DFT results

amorphous SiO2 with 4.1 F atoms/nm², Cl atom (in Cl3MoO; bonded to Mo; one of 3 alike) of reacted MoOCl4 (split into Cl3MoO (on O) and Cl (on Si)), 0.69 nm⁻² coverage; PBEsol ΔSCF on r2SCAN+rVV10 geometries (remark: not checked against measurements; one small patch, and a learned potential made the glass; the surface is metastable, as it has a lower form; other products may be lower); core-level Cl 2p3/2 binding-energy shift (relative to Cl bonded to Mo in gaseous MoOCl4): -0.61 eV
hydroxylated monoclinic HfO2(001) with 7.6 bridging OH/nm², reaction O-HfCl3* + H2O → O-HfCl2(OH)* + HCl (co-reactant's ligand exchange; following O-H* + HfCl4 → O-HfCl3* + HCl; the grafted Hf is bonded to two O and one OH of the surface; one surface proton has also moved), 1.06 nm² surface cell; r2SCAN+rVV10 (remark: this method missed its lab check on barriers; a higher saddle may lie on the way; a lower path may exist; no saddle was found; the barrier may be largely the molecule's release from another site); activation barrier (from the adsorbed state): 1.60 eV
a free-standing (111) film of 5 cation layers cut from polar orthorhombic (Pca21) ZrO2, polar axis c, with 2 H2O taken up on each face per 46 Å² cell; PBEsol on r2SCAN+rVV10 geometries (remark: not checked against measurements; includes the effect of the field from its faces' net charge; it may have no barrier to the lower form; only metastable); excess energy per surface area (mean of both faces, relative to the crystal and free H2O at 0 K): 0.391 J/m²; energy relative to the bulk monoclinic (P21/c) phase and free H2O at 0 K: 164.1 meV per cation
gaseous NbO2, name: niobium dioxide; r2SCAN-D4//ωB97X-D3(BJ) (remark: not checked against measurements); vertical ionization energy: 7.92 eV; vertical electron affinity: 1.58 eV; adiabatic electron affinity: 1.66 eV; anion vertical detachment energy: 1.67 eV
gas-phase reaction MoO2Br2 + SiH3OH → MoO2(OSiH3)Br + HBr, second reactant: a molecular model of a lone silanol, in its smallest model; surface modeled: silica; PW6B95-D3(BJ)//ωB97X-D3(BJ) (remark: not checked against measurements); reaction enthalpy at 298 K: 6.1 kJ/mol
clean GaAs(001) β2(2×4), reaction AsH2C(CH3)3(g) → AsHC(CH3)3* + H* (dissociative adsorption; AsHC(CH3)3 goes to the Ga atom and H to the As atom) at a threefold atom at the trench's edge and the dimer atom that it bears (bare Ga and bare As), 2.55 nm² surface cell; RPBE//r2SCAN+rVV10 (remark: not checked against measurements); adsorption energy before reaction (negative if bound): -0.10 eV; reaction energy (from the separated reactants to the product): 0.19 eV
Cu2O(100) with 5.6 bridging OH per nm² (a model of copper's native oxide), reaction [C2H3O2]* + Hf(NMe2)4 → NMe2* + [C2H3O2]Hf(NMe2)3* (Hf(NMe2)4 = tetrakis(dimethylamido)hafnium) at a full inhibitor layer of acetic acid (bound by AcOH + OH* → C2H3O2* + H2O; 5.6 per nm²), 1.43 nm² cell; r2SCAN+rVV10 (remark: an unconfirmed saddle); reacting Hf-O distance at the transition state: 3.15 Å; reacting N-Cu distance at the transition state: 2.51 Å; reacting Hf-N distance at the transition state: 2.20 Å; reacting O-Cu distance at the transition state: 1.98 Å
fluorine interstitial defect in a-Ga-Zn-O, Ga/Zn = 1/2, site of a three-coordinate fluoride anion at charge -1, F bound to two Zn atoms at 1.99 and 2.12 Å and one Ga at 2.01 Å, Fermi energy at the conduction band edge, with respect to ½F2; HSE06 (relaxed in HSE06) (remark: a learned potential made the glass; not checked against measurements; one site in one model); formation energy (charge -1): -3.30 eV